| Crystal | Space group | Method | Result |
|---|---|---|---|
| Zn2TaN3 | Cmc21 | the study of doping limits (r2SCAN, against HSE06's band edges) | p-type doping limit above the valence-band top 1.26 eV; n-type doping limit below the conduction-band bottom 0.30 eV |
| orthorhombic BiSbSe3 | - | the study of doping limits (r2SCAN+rVV10, against HSE06's band edges) | p-type doping limit above the valence-band top 0.21 eV; n-type doping limit below the conduction-band bottom 0.06 eV |
| NbTe2I2 | C2/m | the study of doping limits (r2SCAN+rVV10, against HSE06's band edges) | p-type doping limit above the valence-band top -0.32 eV; n-type doping limit below the conduction-band bottom -0.13 eV |
| TlLaO3 | P63cm | the study of doping limits (r2SCAN, against HSE06's band edges) | p-type doping limit above the valence-band top 1.00 eV; n-type doping limit below the conduction-band bottom -0.52 eV; lower doping limit -0.52 eV |
| Na2ZnGeO4 | Pc | the study of doping limits (r2SCAN, against HSE06's band edges) | p-type doping limit above the valence-band top 1.57 eV; n-type doping limit below the conduction-band bottom -0.18 eV |
| Ba3PdO4 | Pmmm | the study of doping limits (r2SCAN, against HSE06's band edges) | p-type doping limit above the valence-band top -0.12 eV; n-type doping limit below the conduction-band bottom -0.18 eV |
| CaMgGa4Te8 | P-4 | the study of doping limits (r2SCAN, against HSE06's band edges) | p-type doping limit above the valence-band top 1.84 eV |
| Ca7HgO8 | Fm-3m | the study of doping limits (r2SCAN, against HSE06's band edges) | p-type doping limit above the valence-band top 0.05 eV; n-type doping limit below the conduction-band bottom 0.93 eV |
| CaAl2C2 | P-3m1 | the study of doping limits (r2SCAN, against HSE06's band edges) | p-type doping limit above the valence-band top -0.04 eV; n-type doping limit below the conduction-band bottom -0.88 eV; higher doping limit -0.04 eV |
| LiCu3Ge2O6 | C2/m | the study of doping limits (r2SCAN, against HSE06's band edges) | p-type doping limit above the valence-band top -0.71 eV |
| SbO2F | P21/c | the study of doping limits (r2SCAN+rVV10, against HSE06's band edges) | p-type doping limit above the valence-band top 2.37 eV; n-type doping limit below the conduction-band bottom -0.25 eV |
| Ba2HfSe4 | P42/ncm | the study of doping limits (r2SCAN, against HSE06's band edges) | p-type doping limit above the valence-band top 0.32 eV; n-type doping limit below the conduction-band bottom -1.14 eV |
| La3InSe6 | P21212 | the study of doping limits (r2SCAN, against HSE06's band edges) | p-type doping limit above the valence-band top 0.09 eV; n-type doping limit below the conduction-band bottom -0.18 eV |
| RbKTa2O6 | Fm-3m | the study of doping limits (r2SCAN, against HSE06's band edges) | p-type doping limit above the valence-band top 0.96 eV; n-type doping limit below the conduction-band bottom -1.13 eV |
| B3AsP2 | Cc | the study of doping limits (r2SCAN, against HSE06's band edges) | p-type doping limit above the valence-band top -0.87 eV |
| Hg18GeS20 | P-42m | the study of doping limits (r2SCAN+rVV10, against HSE06's band edges) | p-type doping limit above the valence-band top 0.53 eV; n-type doping limit below the conduction-band bottom -0.78 eV |